First-principles data

Tl2CrFeF6 in I4/mmm by PBEsol+DMFT -> largest long-lived d-shell local moment in the paramagnetic state 3.916 Bohr magnetons, maximum equal-time d-shell moment 3.948 Bohr magnetons
IrCs3H6 (110) in Fm-3m, 6.3 Å film by DFT-HSE06 -> z_max − z_min of the slab's atomic positions 4.724 Å, shortest interatomic distance 1.650 Å
AgMg7Si4 in P-1, close pair by OFR2 (remark: doubtful: it includes the strain energy of another functional's geometry) -> binding energy Eb of the defect pair (negative for attraction) 0.082 eV
Al5Cu4Rh in P4/m by optPBE-vdW -> DOS within ~0.2 eV of EF 0.240 states/eV per atom
CrNbP (10-10) in P-62m, 11.0 Å film by DFT-PBEsol -> mean nearest-neighbour distance 2.397 Å, z_max − z_min of the slab's atomic positions 9.629 Å, shortest interatomic distance 2.275 Å
MoK2O2S2 (001) in C2/c, 12.3 Å film by WC (remark: doubtful: it includes the strain energy of another functional's geometry) -> surface energy γ 0.16 J/m^2
IrFe2Ti in F-43m, neutral vacancy on the titanium sublattice, 32-atom cell by EV93 -> DOS within ~0.4 eV of EF 0.579 states/eV per atom, spin polarization near EF -24.81 %, total spin magnetic moment of the cell 40.25 Bohr magnetons, largest local magnetic moment (spin contribution) 2.871 Bohr magnetons
UOSe in P4/nmm, neutral vacancy on the uranium sublattice, 24-atom cell by DFT-HSE06 -> total spin magnetic moment of the cell 10.08 Bohr magnetons, largest local magnetic moment (spin contribution) 1.573 Bohr magnetons
AuAg4Sn, (010) film, about 9 Å thick (on the ordered crystal's own axes) by PBEsol+D3 -> DOS within ~0.2 eV of EF 0.351 states/eV per atom
SnAgPt6 in P4/mmm, neutral interstitial nitrogen, 32-atom cell by DFT-HSE06 -> DOS within ~0.4 eV of EF 0.545 states/eV per atom
CdMgS2 (010) in Cm, 6.1 Å film by DFT-r2SCAN -> ionization potential (IP) 6.26 eV
InCoYLa in Cmc21 by PET-OMat-S (machine-learned potential) -> bulk modulus K 50 GPa
Pt5ZrAs in P4/mmm, tin replacing arsenic, 1 in 4 by r²SCAN+D3(BJ) -> energy of substitution -0.23 eV
monoclinic NbInO4, strontium replacing niobium, 1 in 4 by PET-OMat-S (machine-learned potential) -> energy of substitution 7.18 eV
Y2IrNi in P21/m by DFT-HSE06 -> DOS within ~0.2 eV of EF 0.433 states/eV per atom
La5YIn6 in Immm, (001) surface, 8.2 Å film by DFT-HSE06 (remark: doubtful: it includes the strain energy of another functional's geometry) -> surface energy γ 0.87 J/m^2
Co4IrNb in F-43m, neutral vacancy on the cobalt sublattice, 24-atom cell by DFT-r2SCAN -> mean outward NN displacement Δr around the defect -0.094 Å, largest displacement of a host atom 0.103 Å
ZrS2 in R-3m, atomically thin sheet, 3 layers by HSE06+D3 -> calculated Eg^dir 2.581 eV
NbScHfB6 in P-6m2 by DFT-r2SCAN -> polycrystalline shear wave velocity 5.821 km s⁻¹, Debye temperature from elastic constants 893.8 K
BiY2O2 in I4/mmm by HSEsol -> DOS within ~0.4 eV of EF 0.105 states/eV per atom
PtRh2Ru in I-4m2 by DFT-PBEsol -> softest optical mode frequency at q = 0 (negative if unstable) 165.8 1/cm
Al3GaIn4N8 in Cm, neutral vacancy on the nitrogen sublattice (site 6 of 8), 32-atom cell, from the pure elements by DFT-HSE06 (remark: doubtful: it includes the strain energy of another functional's geometry) -> E_form 1.88 eV
In4CuAg in Cccm by DFT-HSE06 -> DOS within ~0.4 eV of EF 0.308 states/eV per atom
NiSc3C4 (100) in Immm, 5.1 Å film by DFT-HSE06 -> DOS within ~0.2 eV of EF 0.377 states/eV per atom
CsRbFeH4 in I-4m2 by PBEsol+SOC (remark: doubtful: it includes the strain energy of another functional's geometry) -> mixing enthalpy with respect to I4/mmm Cs2FeH4 and I4/mmm Rb2FeH4 4.954 meV per atom
InYBi2O6 in Pc by DFT-r2SCAN -> E_onset (α = 10 μm⁻¹) 3.738 eV, reflectance at 589 nm 17.12 %, index of refraction n for 589 nm light 2.412, extinction coefficient k at 589 nm 0.000, index of refraction n for 193 nm light 2.143, extinction coefficient k at 193 nm 1.489
NiHfAs2, (001) film, about 13 Å thick (on the ordered crystal's own axes) by DFT-PBEsol -> unit-cell edge length a 3.619 Å, b 5.509 Å, mean nearest-neighbour distance 2.438 Å, thickness d from the bottommost to the topmost atom 11.88 Å
Ti5Zr in P-62m by BEEF-vdW -> DOS within ~0.2 eV of EF 1.191 states/eV per atom
Y3Au2Ge4 in C2/m, (110) surface, 8.0 Å film by DFT (LDA) -> E_vac − EF 3.90 eV
simple hexagonal graphite (C), neutral carbon vacancy, 72-atom cell by HSE12s (remark: doubtful) -> total spin magnetic moment of the cell 0.500 Bohr magnetons, largest local magnetic moment (spin contribution) 0.036 Bohr magnetons
CdI2-type SiS2 in P-3m1, ruthenium replacing silicon, 1 in 9 by r²SCAN+D3(BJ)+SOC -> total spin magnetic moment of the cell 1.98 Bohr magnetons, largest local magnetic moment (spin contribution) 1.222 Bohr magnetons, maximum on-site orbital magnetic moment (absolute value) 0.145 Bohr magnetons
Ag3K3Sb2 in R-3m by SCAN (remark: doubtful: it includes the strain energy of another functional's geometry) -> enthalpy of formation -0.40 eV atom⁻¹